Calculated properties

compound; space group; system; method; theoretical bandgap energy [eV]
Ga3Al3Sb2PAs3; Cm; (010) surface, 18.4 Å film; HSE06 hybrid DFT; 1.34
(110) Ag5 Pt3 surface; No. 123; thickness t = 7.9 Å; HSE06 hybrid DFT; 0.00